Task: estimate the r2SCAN result for the (110) surface of Ni2CaF6 in Pbcn.
Answer: surface energy 0.74 J/m2

Q: What does r2SCAN give for the (10-11) surface of Al2SrSi2 in P-3m1?
A: The surface energy is 0.62 J/m2.

Task: estimate the r2SCAN result for the (10-1) surface of Cs12Hg11ZnSb12Se36 in Cm.
Answer: surface energy 0.22 J/m2

Task: estimate the r2SCAN result for the (001) surface of Cu4Zr3Si4 in Immm.
Answer: surface energy 1.88 J/m2

Task: estimate the r2SCAN+rVV10 result for the (010) surface of Ca4Ti4O11 in P1.
Answer: surface energy 1.29 J/m2

Q: What does r2SCAN give for the (100) surface of Ca6Pd5 in Immm?
A: The surface energy is 0.75 J/m2.

Q: What does r2SCAN+rVV10 give for the (112) surface of GaZr4P in P4/mcc?
A: The surface energy is 2.11 J/m2.

Task: estimate the r2SCAN result for the (210) surface of AuCu4Gd in F-43m.
Answer: surface energy 1.60 J/m2

Task: estimate the r2SCAN+rVV10 result for the (11-22) surface of AlGeP in P3m1.
Answer: surface energy 1.21 J/m2

Q: What does PBEsol give for the (11-20) surface of CrTa11N12 in R32?
A: The surface energy is 2.64 J/m2.

Task: estimate the r2SCAN+rVV10 result for the (111) surface of InNbRh2 in Fm-3m.
Answer: surface energy 1.95 J/m2

Q: What does r2SCAN give for the (021) surface of CuMg2Gd in Cmcm?
A: The surface energy is 1.13 J/m2.

Task: estimate the r2SCAN+rVV10 result for the (121) surface of Hg5Te4S in Imm2.
Answer: surface energy 0.31 J/m2

Task: estimate the r2SCAN result for the (100) surface of GaPdTi6N2 in Fm-3m.
Answer: surface energy 1.97 J/m2

Task: estimate the r2SCAN+D3 result for the (100) surface of BiTeSe4 in P2/m.
Answer: surface energy 0.20 J/m2

Task: estimate the r2SCAN result for the (001) surface of Au4Cu15Ge in P4/mmm.
Answer: surface energy 1.41 J/m2